DFT results

Formula  Symmetry  System  measured  Functional  Calculated Eg (direct) [eV]
Sr2ZrSnO6  I4/m  -  -  revTPSS  4.385
SiCO4  P2_1  -  -  LAK  7.199
HfSnS4  P-3m1  +0.8% biaxial strain in the (0001) plane  -  GW (G0W0 from PBE)  2.546
Ga2MgSiO6  P-6m2  at p = 4.5 GPa  -  GW (G0W0 from PBE)  2.488
Cd3ZnSe4  Pm  at 8 GPa  -  WC  0.775
AlGa2BN4  P3m1  at p = 4 GPa  -  HSE06@PBE  4.548
NiPSe3  R3  -1.5% biaxial strain in the (0001) plane  unstrained NiPSe3 (C2/m): optical gap = 1.2 eV  r²SCAN+rVV10  1.233
In2AlN3  C2/m  -  -  r²SCAN0  3.441
θ-aluminum(III) oxide  -  -  Al2O3 (α (sapphire), R-3c): band gap = 8.8 eV  PW91  4.644
PbSiC2  R3m  -  -  r2SCAN  1.026
AlPbS2F  P4/mmm  +2.25% shear, axes [001] and [100]  -  PBEsol  0.748
ZrS2  -  sheet  -  PBE  1.689